DFT-PBE run on Au2Pb (Fd-3m), neutral Pb vacancy, 24-atom cell, Pb-rich (remark: doubtful) finished: defect formation energy = 0.67 eV